CaAu3Ga4 in P4/mmm, (201) facet by r2SCAN+rVV10 → surface energy 1.1 J/m2
BiScO3 in R-3, (0001) facet by r²SCAN → surface energy 0.1 J/m2
CsCuHfSe2S in Cmcm, (001) facet by r²SCAN → surface energy 0.4 J/m2
Ti6Ru3ZnAl2 in I4/mmm, (100) surface by r²SCAN → surface energy 1.8 J/m2
Sc3Fe5Co in P-3m1, (0001) facet by r²SCAN → surface energy 2.2 J/m2
Mg8InBi6 in R-3, (11-23) facet by r2SCAN+rVV10 → surface energy 0.5 J/m2
CuRh2O4 in I41/amd, (001) facet by r²SCAN → surface energy 1.3 J/m2
SrIrGa4 in Pmma, (012) facet by r²SCAN → surface energy 1.0 J/m2
Al2SbO5F in Pnma, (011) surface by r²SCAN → surface energy 1.6 J/m2
Nb3W2Si3C in C2/m, (111) facet by r2SCAN+rVV10 → surface energy 2.7 J/m2
Bi2S3 in C2/m, (001) surface by r2SCAN+rVV10 → surface energy 0.3 J/m2
KBa6TaSi6F42 in R-3, (11-20) facet by r²SCAN → surface energy 0.3 J/m2
K4SnSe4 in P-421c, (110) facet by r2SCAN+rVV10 → surface energy 0.3 J/m2
Ra2InPaO6 in P4/mmm, (100) facet by r²SCAN → surface energy 1.0 J/m2
Ca2PaN3 in C2/m, (10-1) facet by r²SCAN → surface energy 0.9 J/m2
Hf2ZrO5S in P21/c, (100) facet by r2SCAN+rVV10 → surface energy 0.7 J/m2
Al3MoO6 in R3, (01-12) facet by r2SCAN+U → surface energy 1.7 J/m2
Re3Ir in P63/mmc, (10-13) facet by r²SCAN → surface energy 3.5 J/m2
ilmenite MgSnO3, (10-17) facet by r²SCAN → surface energy 1.2 J/m2
Al5Cr2V5O18 in P-1, (010) facet by r²SCAN → surface energy 1.7 J/m2
Sc3ZnC in Pm-3m, (110) facet by r²SCAN → surface energy 1.5 J/m2
GeNb4S4 in I4/mcm, (110) facet by r²SCAN → surface energy 0.0 J/m2
Ir2SnSb4Te in Pnnm, (100) facet by r²SCAN → surface energy 1.0 J/m2
Ni5Ir2Zn in P4/mmm, (100) surface by r²SCAN → surface energy 2.2 J/m2
V2O5 in Pnma, (201) facet by r²SCAN → surface energy 0.3 J/m2
Cs2TlAgCl6 in Fm-3m, (331) surface by r2SCAN+rVV10 → surface energy 0.3 J/m2
ZrVZn4 in F-43m, (331) facet by r²SCAN → surface energy 1.8 J/m2
OsSiAsP in Pnma, (011) facet by r²SCAN → surface energy 1.5 J/m2
SiB6CP6 in R3m, (10-17) facet by r2SCAN+rVV10 (remark: may be polar) → surface energy 2.8 J/m2
Al3BC in P63/mmc, (20-21) surface by r²SCAN (remark: may be polar) → surface energy 2.0 J/m2
BaYScTe4 in Pnma, (101) facet by r²SCAN → surface energy 0.6 J/m2
NaO2 in Pnnm, (111) facet by r²SCAN → surface energy 0.3 J/m2